First-principles data

dissociation of BHN(C(CH3)(NCH3))(CH3)* into Me-amd* and BH* on Cu(111), Me-amd: N,N'-dimethylacetamidinate / r2SCAN+rVV10//rev-vdW-DF2 (remark: not checked against measurements) / reaction energy with each species adsorbed separately 0.87 eV